First-principles data

Q: What does PBEsol on HSE06 geometries give for a Si dangling bond (backed by three O) (charge 0; spin moment 1 μB; 3.1 Å into the amorphous SiO2 from the interface; nearest its centre are Si at 0.0 Å, O at 1.6 Å and O at 1.6 Å) in a stack of SiO2 layer on the (001) surface of silicon (remark: atoms' shifts narrowly missed their lab check; one small model of the interface)?
A: The defect-induced initial-state Si 2p CLS of a single atom at 0.0 Å from the centre of the defect is 0.33 eV, the change in O 1s binding energy on introducing the defect (initial-state model, 2-atom average at 1.6 Å from the defect centre) is 0.08 eV, the defect-induced initial-state O 1s CLS of a single atom at 1.7 Å from the centre of the defect is 0.12 eV, the change in Si 2p binding energy on introducing the defect (initial-state model, 2-atom average at 3.0 Å from the defect centre) is 0.02 eV, the defect-induced initial-state Si 2p CLS of a single atom at 3.2 Å from the centre of the defect is 0.02 eV and the defect-induced initial-state O 1s CLS of a single atom at 3.4 Å from the centre of the defect is 0.01 eV.

Q: What does PBEsol on HSE06 geometries give for a Si dangling bond (backed by three C) with added F (charge 0; 0.5 Å into the amorphous SiO2 from the interface; nearest its centre are F at 0.8 Å, Si at 0.8 Å and C at 2.2 Å) in a stack of SiO2/4H-SiC(1-100) (remark: atoms' shifts narrowly missed their lab check; one small model of the interface)?
A: The change in Si 2p binding energy on introducing the defect (initial-state model, 3-atom average at 3.1 Å from the defect centre) is 0.02 eV, the defect-induced initial-state Si 2p CLS of a single atom at 3.2 Å from the centre of the defect is 0.03 eV, the defect-induced initial-state Si 2p CLS of a single atom at 3.5 Å from the centre of the defect is 0.04 eV, the defect-induced initial-state Si 2p CLS of a single atom at 3.6 Å from the centre of the defect is 0.04 eV, the change in Si 2p binding energy on introducing the defect (initial-state model, 2-atom average at 3.7 Å from the defect centre) is 0.06 eV and the defect-induced initial-state O 1s CLS of a single atom at 3.9 Å from the centre of the defect is -0.10 eV.